Simulation summary

LDA predicts that the (001) surface of Cu2ZrTe3 (space group C2/m) (21.4 Å film) has a work function of 4.47 eV. HSE06 gives cubic AlZnIr2 (110) (space group Fm-3m, no. 225) (t_film = 6.3 Å) a theoretical E_gap of 0.00 eV.